SiO2/Si(001) interface, Si dangling bond (backed by three Si, a model of the Pb1 centre) near the interface, 0.6 Å into the Si from interface 2, total charge 0, reaction: Si-H + HF → Si-F + H2; r2SCAN meta-GGA (remark: one path at one site in one model; not checked against measurements); energy barrier from the initial state to the transition state: 1.53 eV
isolated neutral F–Sr atom pair, lowest electronic state found, relative to the separate atoms; scalar-relativistic r2SCAN (remark: not checked against measurements); pair potential V(r) at r = 1.6 Å: -2.489 eV; pair potential V(r) at r = 1.8 Å: -5.100 eV
AlHF(a) → AlF(a) + H(a) on IrAl(110)-Al/Ir; RPBE//rev-vdW-DF2 (remark: this method puts whole depositions too far uphill; a bond is so stretched that an adsorbate may be little more than its pieces); reaction energy for separately adsorbed reactants and products: -0.13 eV
amorphous InGaZnO4 of low density (5.24 g/cm³), Zn atom (bonded to 5 O; 3.04 Å from the defect) at interstitial H (charge +1; as a hydroxyl; nearest metals Ga at 2.4 Å, Zn at 2.5 Å, In at 2.9 Å, Zn at 2.9 Å and Zn at 3.0 Å); LAK on r2SCAN geometries (remark: such values missed their lab check; a learned potential made the glass; includes a lasting rearrangement of the glass); C_Q(⁶⁷Zn): -20.6 MHz